In3GaAlAs5 [Cm] by MACE-MPA-0 (machine-learned potential) → formation energy from the elements -0.30 eV/atom
MgCd2HgSe4 [I-42m], biaxially strained by +1.2% in the (001) plane by DD-r2SCANH → calculated direct band gap 1.830 eV
AuCuZn2 [Pmmn] by AM05 → near-Fermi-level density of states (DOS, window half-width ≈ 0.4 eV) 0.268 states/eV per atom
Au2InAlS2Se2 [P1] by MACE-MPA-0 (machine-learned potential) → lowest q = 0 optical phonon frequency ν_opt (minus sign if imaginary) 40.46 1/cm
Ag2SiS3 [Cc], -2% axial strain in the [010] direction by DFT (PBEsol) → volume per atom 20.4 Å³/atom
NiCo2GeSi2 [P4mm], using the RuCo2GeSi2 cell parameters by PET-OMat-S (machine-learned potential) (remark: without LO-TO splitting) → highest Γ-point phonon frequency 340 1/cm
Rh6GaSn [Cmmm] by AM05 (remark: doubtful: it includes the strain energy of another functional's geometry) → formation energy from the elements -0.29 eV/atom
Sn2Ge2STe3 [R3m] by SevenNet-0 (machine-learned potential) (remark: without LO-TO splitting) → highest Γ-point phonon frequency 196 1/cm
Ti5GaAl4 [P4/mmm] by PET-MAD-S 1.6 (machine-learned potential) (remark: without LO-TO splitting) → highest Γ-point phonon frequency 332 1/cm
CaB2HfO6 [R-3c] by r2SCAN meta-GGA → lowest q = 0 optical phonon frequency ν_opt (minus sign if imaginary) 48.84 1/cm, ε∞ (isotropic average) 3.179, zero-frequency electronic refractive index (directional average) 1.783, Δn (ne − no) -0.120
Ag2SI4 [I4/m] by HSE06 hybrid DFT → calculated direct band gap 2.335 eV
Ti2HfRh3 [P4/mmm] by vdW-DF3-opt1 → near-Fermi-level density of states (DOS, window half-width ≈ 0.2 eV) 0.953 states/eV per atom
CoRuAu2 [I-4m2], using the RuRhAu2 cell parameters by OFR2 → calculated Eg 0.00 eV
Rh3CuAl2 [P4/mmm] by HSE06 hybrid DFT → near-Fermi-level density of states (DOS, window half-width ≈ 0.4 eV) 0.322 states/eV per atom
Li3PS3 [R3m] by DFT (PBEsol) → calculated direct band gap 2.749 eV
Hf3C2N [P-3m1] by HSE12s+SOC → volume per atom 12.2 Å³/atom
ScBr3 [R-3] by G0W0+BSE → EB of the lowest-lying direct exciton 0.973 eV, optical gap (lowest bright exciton) 4.997 eV, n(589 nm) with excitonic effects 2.029
HfTa2Zr3N6 [P-6m2] by HSE06 hybrid DFT → near-Fermi-level density of states (DOS, window half-width ≈ 0.4 eV) 0.288 states/eV per atom
Pt2AgZn [P4/mmm] by r2SCAN meta-GGA → formation energy from the elements -0.34 eV/atom
In2AlGaB2P6 [P1] by r2SCAN meta-GGA → lowest q = 0 optical phonon frequency ν_opt (minus sign if imaginary) 80.88 1/cm
HfSe2Br2 [C2/m] by MACE-MPA-0+D3(BJ) (machine-learned potential) → formation energy from the elements -1.28 eV/atom
IrAsTe [Pmn21], +2% biaxial strain in the (100) plane by r2SCAN meta-GGA → lowest q = 0 optical phonon frequency ν_opt (minus sign if imaginary) 97.39 1/cm
Li2BaSe2 [P-3m1] by DFT (PBEsol) → formation energy from the elements -1.55 eV/atom
K2Cd2OSe2 [C2/m], biaxially strained by +1.5% in the (010) plane by GW (G0W0@r2SCAN) → calculated Eg 2.52 eV
SrMgIn4Pd2 [Immm] by HSE06 hybrid DFT → formation energy from the elements -0.63 eV/atom
RuPd5 [P-62m] by DFT-LDA → near-Fermi-level density of states (DOS, window half-width ≈ 0.2 eV) 1.924 states/eV per atom
Ti2O [Cmcm] by r2SCAN meta-GGA → ρ(300 K) 30.3 uOhm cm
InAl2P2As [I-4m2], -1.2% axial strain in the [110] direction by PET-OMAD-S (machine-learned potential) → volume per atom 22.7 Å³/atom
ordered CdSe0.6Te0.4 [Imm2], biaxially strained by +1.6% in the (010) plane by HSE06 hybrid DFT (remark: without LO-TO splitting) → highest Γ-point phonon frequency 185 1/cm
Sc2HfC2 [Immm] by AM05 → near-Fermi-level density of states (DOS, window half-width ≈ 0.2 eV) 0.433 states/eV per atom
monoclinic Ag2CO3, external pressure of 7.5 GPa by MACE-MPA-0 (machine-learned potential) (remark: without LO-TO splitting) → highest Γ-point phonon frequency 1473 1/cm
LaPdGe2Si [I4mm], biaxially strained by +2% in the (100) plane by DFT (PBEsol) → volume per atom 19.4 Å³/atom